First-principles data

Compound	Space group	Method	Bulk elastic modulus [GPa]
Ti4GeC2S	P-6m2	r2SCAN	174
rhombohedral Ca3 Mo1 O6	R-3	r2SCAN	118
trigonal C2 S2 Sc1 Zr3	P3m1	r2SCAN	162
Ti3MoRh	Cmcm	r2SCAN	140